We ran LC-ωPBE-D3(BJ)/SMD//B3LYP-D4 on the aqueous cleavage of the Si-N bond of Si(NH2)2F-NHSiH3 (a cluster model of silicon nitride) by NH2O⁻ (3 further explicit waters, etchant at 1 mol/L, associative path) (remark: this method missed its lab check; in ωB97M-V/SMD it lies below a neighboring minimum, so is no barrier from that side; the vibrations don't confirm a saddle) and found that its G_rel of the 5th TS (Si-N bond scission, T = 25 °C, referenced to separated reactants) is 34.5 kJ mol⁻¹.

When the hydrolytic scission of the Si–O linkage of SiF3-OSi(NH2)3, a molecular model of silicon oxynitride, facilitated by H3PO4 in aqueous medium (3 additional explicit water molecules, 1 M etchant, associative mechanism) is calculated with r²SCAN-D4/SMD//B3LYP-D4 (remark: this method missed its lab check), the TS5 Gibbs free energy w.r.t. reactants at infinite separation (H transfer, 25 °C) is -8.1 kJ mol⁻¹, the ΔG for forming the fifth intermediate, an adduct, from the separate reactants at 25 °C is -11.8 kJ mol⁻¹, the free energy of the sixth transition state (Si-O bond breaking) relative to the isolated reactants at 25 °C is -2.3 kJ mol⁻¹ and the ΔGPC relative to isolated reactants (T = 25 °C) is -29.3 kJ mol⁻¹.